First-principles data

formula & symmetry & theory & remark & CsLiSe–CsLiS mixing energy (Cmcm endmembers as reference) [meV atom⁻¹] \\
\hline
Li$_4$Cs$_4$SeS$_3$ & Cm & AM05 & doubtful: it includes the strain energy of another functional's geometry & 0.821 \\